Calculated properties

tetragonal ZrMgN₂ (I4₁/amd, #141) was studied in r2SCANh, where its magnetization M equals 0.00 Bohr magnetons per atom.

Within DFT-r2SCAN, the monoclinic VCo₂Se₃ (1 0 1̄) surface (P2₁/m, #11) is found to have an energy of adsorption of H₂O (r²SCAN meta-GGA) of -0.10 eV, an energy of adsorption of NH₃ (r²SCAN meta-GGA) of -0.07 eV and a r2SCAN adsorption energy difference (H₂O minus NH₃) of -0.027 eV.

The point defect Cᵢ in rhombohedral HfBa₄O₆ (R3̄c, #167) was studied in DFT-r2SCAN (remark: with one O atom pushed out of its site), where its C–host binding energy for a single guest atom equals -3.71 eV and its ΔV on adding one C atom equals 15.5 Å³.

CsBiF6 (R-3) was studied in an optimally tuned hybrid with spin-orbit coupling, where its calculated VBM–CBM gap equals 7.78 eV.

Nb on Hf's site in cotunnite HfO2 (Pnma) was studied in the study of a defect in HSE06 (with r2SCAN's lattice and size correction), where its EA − E_VBM of the defect (HSE06) equals 4.05 eV, its HSE06 depth of the defect's deepest level from the nearer band edge equals 1.45 eV and its HSE06 dopant donor ionization energy EC − ED equals 1.45 eV.

The (110) surface of Gd4Ga2O9 (P21/c) was studied in DFT-r2SCAN, where its surface energy equals 1.12 J m-2.

the monoclinic PtNi₃Ge₄ (0 1 2) surface (P2₁/m, #11) was studied in DFT-r2SCAN (remark: on (012), O next to Ge, H to Pt), where its ΔE‡_diss(H₂O*, r²SCAN) equals 0.63 eV, its Ea(H₂O(g) dissociative adsorption, r2SCAN) equals 0.28 eV and its transition-state energy ETS for dissociative adsorption of H₂O (r²SCAN) equals 0.279 eV.

CuHg2GaSe4 (I-4) was studied in the study of doping limits (r2SCAN, against HSE06's band edges), where its n-type doping limit below the CBM equals -0.37 eV and its Fermi-level limit for hole doping, measured upward from the top of the valence band equals 0.17 eV.

Within DFT-r2SCAN, rhombohedral In₄Sr₃O₉ (R32, #155) is found to have an E_form of -2.24 eV per atom.

Within DFT-HSE06, hexagonal SnNa₂Si₃O₉ (P6₃/m, #176) is found to have an E_form of -2.48 eV per atom.

Within r2SCAN+rVV10, without spin-orbit coupling, over all directions, trigonal LiGeSbSe₃ (P3m1, #156) is found to have an electron band mass of 0.29 m₀.

Within DFT-r2SCAN, orthorhombic AgSbS (Pnma, #62) is found to have a shear modulus of 12 GPa and an elastic modulus (E) of 33 GPa.

Within DFT-r2SCAN, tetragonal ZnFe₅V₄ (P4/mmm, #123) is found to have a max. atomic moment of 2.53 Bohr magnetons, a magnetisation μ0M of 0.00 T and a magnitude of the spin polarization at the Fermi level of 0.00 %.

monoclinic MgB₁₂C₂ (Pm, #6) was studied in DFT-HSE06, where its calculated VBM–CBM gap equals 2.12 eV.

D03 AlCu₃ was studied in DFT-r2SCAN, where its mean formation energy of a set of vacancies equals 0.45 eV.

triclinic TiFe₃Bi₃BaO₁₂ (P1, #1) was studied in DFT-r2SCAN, where its E_form equals -1.95 eV per atom.